Calculations on an O atom (bonded to 4 Ga; 3.66 Å from the defect) at interstitial H (charge -1; as a hydroxyl; nearest metals Ga at 2.2 Å, Ga at 2.4 Å, In at 2.7 Å, In at 3.0 Å and Ga at 3.2 Å) in a-In-Ga-O (cation ratio In:Ga = 1:5) with r2SCAN (remark: such values missed their lab check; a learned potential made the glass; metals trap two of the electrons, and in HSE06 such forms are almost never as stable as charge +1; includes a lasting rearrangement of the glass) yield a C_Q (e²qQ/h) of ¹⁷O of -4.14 MHz and an asymmetry ηQ of the quadrupole coupling tensor of 0.54.
With r2SCAN+rVV10//rev-vdW-DF2, we obtain for OH* dissociation to H* + O* on Al-terminated ZrAl3(110) (D0₂₃ structure) (remark: the same calculation in rev-vdW-DF2 missed its lab check) a forward activation barrier from the adsorbed reactant of 1.08 eV.
Calculations on SiHN(CH2CH(CH3)(O))(CH3)2* → dmap* + SiH* on Ni(111) (dmap: 1-dimethylamino-2-propoxide) with r2SCAN+rVV10//rev-vdW-DF2 (remark: not checked against measurements) yield a reaction energy with each species adsorbed separately of -0.50 eV.
Calculations on the etch step (*N)2(*NH)SiCl + HF(g) + HF(g) → (*N)2SiClF + *NH2 + HF(g) (HF breaking the Si-N back bond (to *NH), with a second HF as the proton's relay) on β-Si3N4(0001) slab covered with 6.0 Cl/nm² and 6.0 NH/nm² (simulation cell of 1.50 nm²) with RPBE//r2SCAN+rVV10 (remark: not checked against measurements; the path runs on past a lower adduct) yield a reaction energy from separated reactants to separated products of 1.77 eV, a ΔE_rxn from isolated reactants to adsorbed products (before desorption) of 1.68 eV and a desorption energy of the gas-phase product of 0.09 eV.
With rev-vdW-DF2, we obtain for Ru(CH3CH(CH2)CH3)Cl3* + H* → RuCl3* + CH3CH(CH3)CH3* on the Al/Ru-terminated RuAl(110) surface a breaking Ru-C bond distance at the TS of 2.25 Å, a length of the forming C-H bond in the transition state of 1.52 Å, an imaginary frequency of the transition state (magnitude, rigid slab) of 567 1/cm, a transition-state net Bader charge of the adsorbate of -1.25 e and a ΔZPE‡ (forward) of 0.03 eV.
Calculations on the aqueous cleavage of the Si-Ge bond of SiH(OH)2-GeH3 (a cluster model of SiGe) by water (helped by H3PO4) (3 further explicit waters, etchant at 1 mol/L, associative path) with PBE0-D3(BJ)/SMD//B3LYP-D4 (remark: this method missed its lab check) yield a complexation free energy at 25 °C (reactant complex minus separated reactants) of 14.9 kJ/mol, a ΔG(INT1, adduct) at 25 °C relative to separated reactants of 73.2 kJ/mol, a ΔG(isolated reactants → transition state 2) for cleavage of the Si–Ge bond at 25 °C of 81.2 kJ/mol, a Gibbs energy of the 2nd intermediate with respect to the infinitely separated reactants at 25 °C (bond ruptured, new group attached to the centre) of 58.1 kJ/mol and a ΔG(separated reactants → product complex) at 25 °C of -65.4 kJ/mol.
Calculations on the reaction SiI3CH2CHCH2* → CH2CHCH2* + SiI3* on Ni/Si-terminated NiSi(010) (axes b < a < c) with harmonic transition-state theory on optB88-vdW//rev-vdW-DF2 (remark: the same calculation in rev-vdW-DF2 missed its lab check on barriers; only an estimate, as no saddle converged) yield a 200 °C forward rate constant, log10(k/s⁻¹) of 7.4, a 300 °C forward rate constant, log10(k/s⁻¹) of 8.6, a 400 °C forward rate constant, log10(k/s⁻¹) of 9.4 and a log10 of the reactive sticking coefficient at 300 °C of 0.0.
Calculations on the gas-phase protonolysis TS for Ta(CH3)Cl4 + HCl → TaCl5 + CH4 (singlet pathway) with ωB97X-D3(BJ) yield an interatomic distance R(Ta-C) of the cleaving bond of 2.27 Å, a MBO(Ta–C) for the breaking bond of 0.84, an interatomic distance R(H-Cl) of the cleaving bond of 1.41 Å, a MBO(H–Cl) for the breaking bond of 0.68, an interatomic distance R(Ta-Cl) of the incipient bond of 2.71 Å and a MBO(Ta···Cl) for the bond being formed of 0.45.
Calculations on a Sn_In center in ordered In0.25Al0.75As in P-43m (alloy with ordered site occupancies) with HSE06 yield a dNN(Sn–As) at q = 0 of 2.66 Å, a displacement of Sn from the lattice site in charge state 0 of 0.01 Å, a dNN(Sn–As) at q = -1 of 2.62 Å and a displacement of Sn from the lattice site in charge state -1 of 1.26 Å.
Calculations on the reaction 3 Al(C2H5)3(g) + 2 NiCp(NO)(g) → Ni2Al3(s) + 2 CH2CHCHCH2(g) + 6 C2H4(g) + 3 C2H6(g) + 2 CO(g) + 1/2 H2(g) + N2(g) with rev-vdW-DF2 (remark: this method missed its lab check, putting depositions too far uphill) yield a ΔEel for the reaction of -1.73 eV, a ΔrG at 200 °C, pi = 1 bar for every gas of -8.51 eV, a ΔrG at 300 °C, pi = 1 bar for every gas of -9.80 eV and a ΔrG at 400 °C, pi = 1 bar for every gas of -11.06 eV.
Calculations on the reaction Cl* + H* → HCl(g) (recombinative desorption) at the two atoms of one dimer (Ge-Cl and Ge-H) on otherwise clean Si(001)-2×1, with its top three layers of Ge (A = 2.36 nm² per surface cell) with r2SCAN+rVV10 (remark: this method missed its lab check on barriers) yield a reaction barrier of 1.65 eV, an Ea,rev (from adsorbed products) of 0.06 eV and an overall energy barrier including desorption (largest rise from any state to a later one) of 1.91 eV.
Calculations on the gas-phase proton-transfer reaction MoH2Cl3 + H2 → MoH3Cl2 + HCl with r2SCAN-D4 on a saddle from the learned potential OrbMol-v2 (remark: not checked against measurements; DFT didn't confirm this saddle) yield an electronic energy of the doublet transition state relative to the separated reactants of 95.1 kJ/mol.
With RPBE on r2SCAN geometries, we obtain for Ca on Al's site in CuAl2 in I4/mcm (rich limits set by the pure elements or spontaneous vacancies, ignoring other compounds) (remark: not checked against measurements) a Ca impurity formation energy in the Cu-rich limit, referenced to bulk Ca of -0.02 eV and a Ca impurity formation energy in the Al-rich limit, referenced to bulk Ca of 0.21 eV.
With r2SCAN+rVV10, we obtain for the polar Pca2₁ phase of Hf0.5Zr0.5O2 with 12.5 cat.% Ti ((111) thin film under +2% biaxial strain, one quasirandom Hf14Zr14Ti4O64 supercell) a crystallographic density of 7.659 g/cc and an effective polar phonon frequency ω_eff of 243 1/cm.
Calculations on a N_O center in B-Nb2O5 (8f position, CN = 2 (Nb), average neighbour distance 1.94 Å) with r2SCAN with HSE06 band edges (remark: such peaks were too low in GaN; this method missed its lab check on levels) yield a peak photon energy emitted if electron capture by the 0 charge state is radiative of 1.35 eV.
Calculations on interstitial H in amorphous In-Si oxide (In:Si = 14:1) (152-atom sample no. 6, Fermi level at the conduction band minimum, against ½H2) with HSE06 (remark: a learned potential made the glass; the activation energy is too high, to judge by measurements on In-Ga-Zn oxides) yield a combined formation (lowest) and long-range migration energy, E_f + Eb, in the +1 charge state of -0.25 eV.